DFT results

At the PET-OMAD-S (machine-learned potential) level, ScTaO4 (C2/c) shows a volume per atom of 11 Å3/atom.
According to r2SCAN+rVV10, Ni₄Al₃Ge (Im-3m, No. 229) has a volume per atom of 12 Å3/atom.